Simulation summary

* Bi₂OSF₂ (No. 26): r2SCAN+rVV10 shifted to the HSE06 gap refractive index at long wavelengths 2.45, electronic permittivity 6.01, refractive index at 589 nm 2.58, birefringence at long wavelengths 0.150, birefringence at 589 nm 0.178, Abbe number 15
* Cs₃B₆H₁₂S₄Br (No. 186): r2SCAN shifted to the HSE06 gap refractive index at long wavelengths 1.77, electronic permittivity 3.14, refractive index at 589 nm 1.80, birefringence at long wavelengths 0.007, birefringence at 589 nm 0.008, Abbe number 38
* NaY₂TaO₆ (No. 146): r2SCAN shifted to the HSE06 gap refractive index at long wavelengths 1.90, electronic permittivity 3.61, refractive index at 589 nm 1.93, birefringence at long wavelengths 0.035, birefringence at 589 nm 0.038, Abbe number 42
* Ba2LaUS6 (P21/c): r2SCAN+rVV10 shifted to the HSE06 gap refractive index at long wavelengths 2.32, electronic permittivity 5.38, refractive index at 589 nm 2.45, birefringence at long wavelengths 0.016, birefringence at 589 nm 0.020, onset of direct absorption at 1 per μm 3.31 eV
* RbBaScSi₃O₉ (No. 14): r2SCAN shifted to the HSE06 gap refractive index at long wavelengths 1.68, electronic permittivity 2.82, refractive index at 589 nm 1.69, birefringence at long wavelengths 0.017, birefringence at 589 nm 0.018, Abbe number 61
* LiBi(CO3)2 (R-3): r2SCAN shifted to the HSE06 gap refractive index at long wavelengths 1.91, electronic permittivity 3.67, refractive index at 589 nm 1.96, birefringence at long wavelengths 0.235, birefringence at 589 nm 0.254, Abbe number 30
* C9H7NO4 (P21): r2SCAN+rVV10 shifted to the HSE06 gap refractive index at long wavelengths 1.89, electronic permittivity 3.57, refractive index at 589 nm 1.99, birefringence at long wavelengths 0.518, birefringence at 589 nm 0.625, Abbe number 9.9
* C4H14N2O6S2Zn (C2/c): r2SCAN+rVV10 shifted to the HSE06 gap refractive index at long wavelengths 1.59, electronic permittivity 2.52, refractive index at 589 nm 1.60, birefringence at long wavelengths 0.046, birefringence at 589 nm 0.048, Abbe number 56
* Gd₃BiSn₄O₁₄ (No. 166): r2SCAN shifted to the HSE06 gap refractive index at long wavelengths 2.04, electronic permittivity 4.18, refractive index at 589 nm 2.09, birefringence at long wavelengths 0.011, birefringence at 589 nm 0.013, Abbe number 34
* Na₂PuSe₃ (No. 12): r2SCAN+rVV10 shifted to the HSE06 gap refractive index at long wavelengths 2.61, electronic permittivity 6.80, refractive index at 589 nm 2.74, birefringence at long wavelengths 0.374, birefringence at 589 nm 0.104, onset of direct absorption at 1 per μm 1.48 eV
* VB₄O₇ (No. 63): r2SCAN+U shifted to the HSE06 gap refractive index at long wavelengths 1.75, electronic permittivity 3.06, refractive index at 589 nm 1.76, birefringence at long wavelengths 0.033, birefringence at 589 nm 0.034, Abbe number 78
* Dy(IO₃)₃ (No. 14): r2SCAN shifted to the HSE06 gap refractive index at long wavelengths 2.00, electronic permittivity 4.01, refractive index at 589 nm 2.05, birefringence at long wavelengths 0.100, birefringence at 589 nm 0.111, Abbe number 28
* Rb4Ca3Br10 (I4/mmm): r2SCAN+rVV10 shifted to the HSE06 gap refractive index at long wavelengths 1.69, electronic permittivity 2.84, refractive index at 589 nm 1.71, birefringence at long wavelengths 0.003, birefringence at 589 nm 0.003, Abbe number 34
* Sr₂BiInO₆ (No. 14): r2SCAN shifted to the HSE06 gap refractive index at long wavelengths 2.14, electronic permittivity 4.57, refractive index at 589 nm 2.31, birefringence at long wavelengths 0.014, birefringence at 589 nm 0.011, onset of direct absorption at 1 per μm 2.54 eV
* NiWO(PO4)2 (Pnma): r2SCAN+U shifted to the HSE06 gap refractive index at long wavelengths 1.85, electronic permittivity 3.41, refractive index at 589 nm 1.90, birefringence at long wavelengths 0.120, birefringence at 589 nm 0.157, Abbe number 18
* C₇H₄ONBr (No. 4): r2SCAN+rVV10 shifted to the HSE06 gap refractive index at long wavelengths 1.91, electronic permittivity 3.64, refractive index at 589 nm 1.99, birefringence at long wavelengths 0.581, birefringence at 589 nm 0.662, Abbe number 13